Computed values

With LAK on r2SCAN geometries, we obtain for an O atom (bonded to 1 In, 1 Ga and 2 Zn; 2.76 Å from the defect) at interstitial H (charge -1; as H on metal; nearest metals Zn at 1.6 Å, In at 1.9 Å, Zn at 2.4 Å, Zn at 2.5 Å and Ga at 2.9 Å) in amorphous indium gallium zinc oxide with an atomic ratio of In:Ga:Zn = 2:1:3 (remark: such values missed their lab check; a learned potential made the glass; usually not the lowest form at this charge) a quadrupole coupling C_Q of ¹⁷O of -3.00 MHz.
Calculations on an O atom (bonded to 3 Ga; 3.01 Å from the defect) at an O vacancy holding one H (charge +1; as H on metal; the missing O was bonded to 3 Ga; nearest metals Ga at 1.9 Å, Ga at 2.1 Å, Ga at 2.4 Å, Ga at 3.4 Å and Ga at 3.6 Å) in amorphous In-Ga oxide (In:Ga = 1:5) with LAK on r2SCAN geometries (remark: such values missed their lab check; a learned potential made the glass; includes a lasting rearrangement of the glass) yield a quadrupole coupling C_Q of ¹⁷O of 2.94 MHz.
Calculations on an O atom (bonded to 4 Zn; 3.57 Å from the defect) at an O vacancy holding one H (charge +1; as H on metal; the missing O was bonded to 1 Ga and 3 Zn; nearest metals Ga at 1.8 Å, Zn at 2.0 Å, Zn at 2.5 Å, Zn at 2.7 Å and Ga at 3.2 Å) in amorphous Ga-Zn-O with Ga:Zn = 1:5 with LAK on r2SCAN geometries (remark: such values missed their lab check; a learned potential made the glass) yield a quadrupole coupling C_Q of ¹⁷O of 2.19 MHz.
Calculations on an O atom (bonded to 3 Ga; 3.94 Å from the defect) at interstitial H (charge -1; as a hydroxyl; nearest metals Zn at 2.5 Å, Ga at 2.5 Å, Zn at 2.6 Å, Ga at 2.8 Å and Ga at 3.0 Å) in amorphous Ga-Zn-O with Ga:Zn = 5:1 with HSE06 on r2SCAN geometries (remark: such values missed their lab check; a learned potential made the glass; metals trap two of the electrons) yield a quadrupole coupling C_Q of ¹⁷O of 6.48 MHz.